* I4/mmm SrO₂(001)/P4̄m2 Ga₂AsP(001) [zincblende (100)] interface: r2SCAN+rVV10 W_sep 0.44 J m-2, minimum distance across the interface d_min 2.08 Å, interface dipole (ID) -1.26 eV
* R3m MoS2(0001) on P-4m2 InGaP2(112) [zincblende (110)]: r2SCAN+rVV10 W_sep 0.27 J m-2, minimum distance across the interface d_min 3.27 Å, interface dipole (ID) 0.07 eV